Calculated properties

Calculations on Rb2AcYTe2S2 [No. 10] with PBEsol+SOC yield a theoretical band gap of 1.6 eV.